First-principles data

Calculations on trigonal CNbTa in P3m1 (+0.75% biaxial strain in the (0001) plane) with GGA-PBEsol yield a V/N of 13.9 Å^3/atom.